Computed values

* orthorhombic strontium zirconium oxide [Pnma]: DFT-LDA ε(0) (at 0 K) 32.8
* Al(C2H5)Cp adsorbed on Al/Ir-terminated IrAl(110): rev-vdW-DF2 minimum adsorbate–surface Al–Ir distance 2.54 Å, shortest aluminum-aluminum bond from adsorbate to surface 2.57 Å, minimum adsorbate–surface C–Ir distance 2.22 Å, minimum adsorbate–surface C–Al distance 2.27 Å, largest Al-C bond length inside the adsorbate 2.22 Å, longest C–C bond in the adsorbed species 1.53 Å
* a-Y₂O₃-coated a-SiO₂, Y atom (bonded to 6 O at 2.17 to 2.45 Å; 0.3 Å into the amorphous SiO2 from the interface) in a stack: HSE06 ΔSCF (remark: atoms' shifts narrowly missed their lab check; one small model of the interface; includes this model's interface dipole) Y 3d binding energy shift relative to the average inside the amorphous Y₂O₃ 0.72 eV
* amorphous InGaZnO₄ with a low mass density of 5.53 g cm⁻³, O atom (bonded to 1 In, 1 Ga and 1 Zn; 3.69 Å from the defect) at interstitial H (charge -1; as a hydroxyl; nearest metals Ga at 2.4 Å, Zn at 2.5 Å, Ga at 2.7 Å, In at 2.9 Å and Zn at 3.0 Å): HSE06 on r²SCAN geometries (remark: such values missed their lab check; a learned potential made the glass; metals trap two of the electrons, and in HSE06 such forms are almost never as stable as charge +1; includes a lasting rearrangement of the glass) oxygen-17 quadrupolar coupling C_Q 5.10 MHz